Simulation summary

crystal; symmetry; theory; binding energy of a hydrogen-like donor [meV]; orbital radius of a hydrogen-like donor [Å]; static permittivity that screens a point charge
Cd₃BeO₄; Pmn2₁; r2SCAN meta-GGA; 27.3; 25.2; 10.4